Co2ZnSi (Fm-3m, #225), (110) surface plane, slab thickness = 5.9 Å
functional: r2SCAN
remark: doubtful: the average over energy may be far from the value at the Fermi level itself, and can even change the other way
density of states within about 0.2 eV of the Fermi level: 0.804 states/eV per atom

TiSiNbGe3 (C2, #5), (100) surface plane, slab thickness = 6.4 Å
functional: r2SCAN
density of states within about 0.2 eV of the Fermi level: 0.502 states/eV per atom

V3W2Mo3 (Immm, #71), (100) surface plane, slab thickness = 6.1 Å
functional: HSE06
density of states within about 0.2 eV of the Fermi level: 0.588 states/eV per atom

Sc2CoSiGe (C2/m), (010) surface, 7.8 Å film
functional: LDA
density of states within about 0.2 eV of the Fermi level: 0.965 states/eV per atom